| Formula | Space group | System | Method | Remark | Result |
|---|---|---|---|---|---|
| Ba2Pd | Pnma, no. 62 | r2SCAN structure, axes b < a < c | LAK | - | Sharvin conductance per unit area through the (111) plane 0.252 ×10¹⁵ S/m² |
| β-magnesium silver antimonide | P4/nmm, no. 129 | r2SCAN structure | LAK | - | Sharvin conductance per unit area through the (001) plane 0.112 ×10¹⁵ S/m²; Sharvin conductance per unit area through the (100) plane 0.120 ×10¹⁵ S/m²; Sharvin conductance per unit area through the (110) plane 0.132 ×10¹⁵ S/m²; Sharvin conductance per unit area through the (101) plane 0.128 ×10¹⁵ S/m²; Sharvin conductance per unit area through the (111) plane 0.133 ×10¹⁵ S/m² |
| Li2AuSb | F-43m, no. 216 | r2SCAN structure | HSE06 | its Fermi surface is small, so slight doping could change this greatly; the lattice has imaginary phonons at 295 K in one or more functionals | Sharvin conductance per unit area through the (001) plane 0.0161 ×10¹⁵ S/m²; Sharvin conductance per unit area through the (110) plane 0.0158 ×10¹⁵ S/m²; Sharvin conductance per unit area through the (111) plane 0.0151 ×10¹⁵ S/m² |
| antiperovskite Sc3TlC | - | r2SCAN structure | PBEsol | its Fermi surface is small, so slight doping could change this greatly | Sharvin conductance per unit area through the (001) plane 0.0217 ×10¹⁵ S/m²; Sharvin conductance per unit area through the (110) plane 0.0194 ×10¹⁵ S/m²; Sharvin conductance per unit area through the (111) plane 0.0199 ×10¹⁵ S/m² |
| PdBi | P63/mmc | - | RPBE | not checked against measurements | Sharvin conductance per unit area through the (0001) plane 0.688 ×10¹⁵ S/m²; Sharvin conductance per unit area through the (10-10) plane 0.728 ×10¹⁵ S/m²; Sharvin conductance per unit area through the (11-20) plane 0.752 ×10¹⁵ S/m²; Sharvin conductance per unit area through the (10-11) plane 0.706 ×10¹⁵ S/m²; orientation-averaged ballistic conductance per unit area 0.706 ×10¹⁵ S/m² |
| YAu3 | Pmmn, no. 59 | r2SCAN structure, axes a < c < b | PBEsol | - | Sharvin conductance per unit area through the (001) plane 0.382 ×10¹⁵ S/m²; Sharvin conductance per unit area through the (100) plane 0.456 ×10¹⁵ S/m²; Sharvin conductance per unit area through the (010) plane 0.513 ×10¹⁵ S/m²; Sharvin conductance per unit area through the (110) plane 0.476 ×10¹⁵ S/m²; Sharvin conductance per unit area through the (101) plane 0.442 ×10¹⁵ S/m²; Sharvin conductance per unit area through the (011) plane 0.464 ×10¹⁵ S/m² |
| BaPb3 | R-3m, no. 166 | r2SCAN structure | PBEsol | - | Sharvin conductance per unit area through the (0001) plane 0.485 ×10¹⁵ S/m²; Sharvin conductance per unit area through the (10-10) plane 0.273 ×10¹⁵ S/m²; Sharvin conductance per unit area through the (11-20) plane 0.268 ×10¹⁵ S/m²; Sharvin conductance per unit area through the (10-11) plane 0.281 ×10¹⁵ S/m² |
| Lu2Au2In | P4/mbm, no. 127 | r2SCAN structure | LAK | - | Sharvin conductance per unit area through the (001) plane 0.644 ×10¹⁵ S/m²; Sharvin conductance per unit area through the (100) plane 0.301 ×10¹⁵ S/m²; Sharvin conductance per unit area through the (110) plane 0.291 ×10¹⁵ S/m²; Sharvin conductance per unit area through the (101) plane 0.616 ×10¹⁵ S/m²; Sharvin conductance per unit area through the (111) plane 0.594 ×10¹⁵ S/m² |
| LuPd2Ge | Pnma | r2SCAN structure, axes c < b < a | HSE06 | - | Sharvin conductance per unit area through the (111) plane 0.212 ×10¹⁵ S/m² |
| β-TiCu3 | - | r2SCAN structure, axes a < c < b | r2SCAN | - | Sharvin conductance per unit area through the (111) plane 0.607 ×10¹⁵ S/m² |
| IrGe | Pnma, no. 62 | r2SCAN structure, axes b < a < c | r2SCAN | - | Sharvin conductance per unit area through the (001) plane 0.657 ×10¹⁵ S/m²; Sharvin conductance per unit area through the (100) plane 0.509 ×10¹⁵ S/m²; Sharvin conductance per unit area through the (010) plane 0.804 ×10¹⁵ S/m²; Sharvin conductance per unit area through the (110) plane 0.757 ×10¹⁵ S/m²; Sharvin conductance per unit area through the (101) plane 0.544 ×10¹⁵ S/m²; Sharvin conductance per unit area through the (011) plane 0.804 ×10¹⁵ S/m² |
| CaRu2P2 | I4/mmm, no. 139 | r2SCAN structure | LAK | - | Sharvin conductance per unit area through the (001) plane 0.470 ×10¹⁵ S/m²; Sharvin conductance per unit area through the (100) plane 0.378 ×10¹⁵ S/m²; Sharvin conductance per unit area through the (110) plane 0.360 ×10¹⁵ S/m²; Sharvin conductance per unit area through the (101) plane 0.389 ×10¹⁵ S/m²; Sharvin conductance per unit area through the (111) plane 0.368 ×10¹⁵ S/m² |
| Li4RhH5 | I4/mmm, no. 139 | r2SCAN structure | HSE06 | - | Sharvin conductance per unit area through the (001) plane 0.401 ×10¹⁵ S/m²; Sharvin conductance per unit area through the (100) plane 0.354 ×10¹⁵ S/m²; Sharvin conductance per unit area through the (110) plane 0.343 ×10¹⁵ S/m²; Sharvin conductance per unit area through the (101) plane 0.407 ×10¹⁵ S/m²; Sharvin conductance per unit area through the (111) plane 0.411 ×10¹⁵ S/m² |
| Pt5CdAs | P4/mmm, no. 123 | r2SCAN structure | LAK | - | Sharvin conductance per unit area through the (001) plane 0.431 ×10¹⁵ S/m²; Sharvin conductance per unit area through the (100) plane 0.473 ×10¹⁵ S/m²; Sharvin conductance per unit area through the (110) plane 0.474 ×10¹⁵ S/m²; Sharvin conductance per unit area through the (101) plane 0.480 ×10¹⁵ S/m²; Sharvin conductance per unit area through the (111) plane 0.481 ×10¹⁵ S/m² |
| Ni3S2 (trinickel disulphide) | R32, no. 155 | r2SCAN structure | PBEsol | - | Sharvin conductance per unit area through the (0001) plane 0.376 ×10¹⁵ S/m²; Sharvin conductance per unit area through the (10-10) plane 0.378 ×10¹⁵ S/m²; Sharvin conductance per unit area through the (11-20) plane 0.380 ×10¹⁵ S/m²; Sharvin conductance per unit area through the (10-11) plane 0.392 ×10¹⁵ S/m² |
| Al4Ca | I4/mmm, no. 139 | r2SCAN structure | HSE06 | - | Sharvin conductance per unit area through the (001) plane 0.243 ×10¹⁵ S/m²; Sharvin conductance per unit area through the (100) plane 0.451 ×10¹⁵ S/m²; Sharvin conductance per unit area through the (110) plane 0.452 ×10¹⁵ S/m²; Sharvin conductance per unit area through the (101) plane 0.429 ×10¹⁵ S/m²; Sharvin conductance per unit area through the (111) plane 0.441 ×10¹⁵ S/m² |